First-principles data

## a Si dangling bond (backed by three N) with added H near the interface of Si3N4 on the polar faces of Al0.25Ga0.75N, 1.0 Å into the amorphous Si3N4 from interface 2, the N face, (000-1), of Al0.25Ga0.75N against Si3N4
hybrid DFT (HSE06) results
remark: one site in one model; a lower structure may be missing; not checked against measurements
H binding energy, E_F at the center of the Al0.25Ga0.75N band gap, reference interstitial H 5.7 Å into amorphous Si3N4, positive when bound: -0.16 eV